Simulation summary

SnZnAsSb (space group No. 24) by PET-OMAD-S (machine-learned potential) => softest optical mode frequency at q = 0 (negative if unstable) 49.48 1/cm, orientation-averaged phonon thermal conductivity at room temperature 7.249 W m⁻¹ K⁻¹, average κ$_L$ at room temperature (isotopically pure) 7.365 W m⁻¹ K⁻¹
BeCu2SiS4 (space group I-42m) by GGA-PBEsol => softest optical mode frequency at q = 0 (negative if unstable) 107.5 1/cm, direction-averaged optical dielectric constant 7.510, directionally averaged long-wavelength refractive index 2.740
Ga$_4$In$_2$P$_3$As$_3$ (space group No. 156) by r²SCAN => softest optical mode frequency at q = 0 (negative if unstable) 37.61 1/cm, orientation-averaged phonon thermal conductivity at room temperature 20.37 W m⁻¹ K⁻¹, lattice contribution to the thermal conductivity normal to the c axis at room temperature 23.39 W m⁻¹ K⁻¹, average κ$_L$ at room temperature (isotopically pure) 20.70 W m⁻¹ K⁻¹
AlGaB$_2$P$_4$ (space group No. 38), -3% biaxial strain in the (001) plane by GGA-PBEsol => softest optical mode frequency at q = 0 (negative if unstable) 91.58 1/cm
VWRhNi (space group Pmmm) by HSE => softest optical mode frequency at q = 0 (negative if unstable) 140.3 1/cm
ZnNiRuZr (space group No. 216) by GGA-PBEsol => softest optical mode frequency at q = 0 (negative if unstable) 176.1 1/cm, EPC constant λ 0.136, electronic mean free path ℓ at room temperature 14.28 nm
MnTiF6 (space group Fm-3m) by HSE => softest optical mode frequency at q = 0 (negative if unstable) 14.49 1/cm
Ga$_2$Au$_3$Ba (space group No. 191), on the lattice of BaPd3Ga2 by r²SCAN => softest optical mode frequency at q = 0 (negative if unstable) 48.05 1/cm, basal-plane resistivity due to electron-phonon scattering at room temperature 51.71 μΩ-cm, c-axis ρ$_e$-ph at room temperature 21.80 μΩ-cm, EPC constant λ 0.841, electronic mean free path ℓ at room temperature 4.113 nm
NbSrNO$_2$ (space group No. 99) by GGA-PBEsol => softest optical mode frequency at q = 0 (negative if unstable) 129.1 1/cm
lanthanum niobate (space group No. 125) by HSE => softest optical mode frequency at q = 0 (negative if unstable) 40.66 1/cm
HfSSe (space group P3m1), -2% biaxial strain in the (0001) plane by rVV10 => softest optical mode frequency at q = 0 (negative if unstable) 15.10 1/cm
ScBa$_2$O$_3$F (space group No. 129), -2.4% uniaxial strain along [001] by r²SCAN => softest optical mode frequency at q = 0 (negative if unstable) 43.66 1/cm
ZnIrBa$_2$N (space group No. 123) by N12 => softest optical mode frequency at q = 0 (negative if unstable) -42.13 1/cm
Ag$_2$PtHf (space group No. 139) by GGA-PBEsol => softest optical mode frequency at q = 0 (negative if unstable) 99.05 1/cm, basal-plane resistivity due to electron-phonon scattering at room temperature 23.79 μΩ-cm, c-axis ρ$_e$-ph at room temperature 69.41 μΩ-cm, EPC constant λ 0.349, electronic mean free path ℓ at room temperature 8.025 nm
W$_3$Al$_2$Ta (space group No. 123) by GGA-PBEsol => softest optical mode frequency at q = 0 (negative if unstable) 100.6 1/cm
GeSi2 (space group P-3m1), -3% biaxial strain in the (0001) plane by GGA-PBEsol => softest optical mode frequency at q = 0 (negative if unstable) 70.87 1/cm, orientation-averaged phonon thermal conductivity at room temperature 61.10 W m⁻¹ K⁻¹, lattice contribution to the thermal conductivity normal to the c axis at room temperature 66.66 W m⁻¹ K⁻¹, c-axis phonon thermal conductivity κ$_{ph}$ at room temperature 49.99 W m⁻¹ K⁻¹, average κ$_L$ at room temperature (isotopically pure) 69.69 W m⁻¹ K⁻¹
In$_3$Sc$_6$CdMg$_2$ (space group No. 12), -1.2% biaxial strain in the (100) plane by r²SCAN => softest optical mode frequency at q = 0 (negative if unstable) 63.27 1/cm
chalcopyrite AgInSe2 (space group I-42d) by WC => softest optical mode frequency at q = 0 (negative if unstable) 16.74 1/cm
Zn$_2$Au$_3$CdMg$_2$ (space group No. 71) by SevenNet-0 (machine-learned potential) => softest optical mode frequency at q = 0 (negative if unstable) 23.62 1/cm
Sn$_3$S$_2$Se$_4$ (space group No. 164), +1.5% biaxial strain in the (0001) plane by DFT-LDA (remark: doubtful: it relaxed to a cell whose proportions differ from the given one's by over 8%) => softest optical mode frequency at q = 0 (negative if unstable) 22.74 1/cm
ZrHfCa$_2$P$_4$ (space group No. 10) by HSE => softest optical mode frequency at q = 0 (negative if unstable) 82.70 1/cm
Mg7S2Se3Te2 (space group R3m), -1% biaxial strain in the (0001) plane by GGA-PBEsol => softest optical mode frequency at q = 0 (negative if unstable) 21.03 1/cm
CsPOBrCl$_3$ (space group No. 1) by GGA-PBEsol => softest optical mode frequency at q = 0 (negative if unstable) 34.96 1/cm, direction-averaged optical dielectric constant 3.013, directionally averaged long-wavelength refractive index 1.736
Zn$_3$CdTe$_4$ (space group No. 115), +1.6% biaxial strain in the (001) plane, other dimensions held by r²SCAN => softest optical mode frequency at q = 0 (negative if unstable) 39.77 1/cm, direction-averaged optical dielectric constant 7.868, directionally averaged long-wavelength refractive index 2.805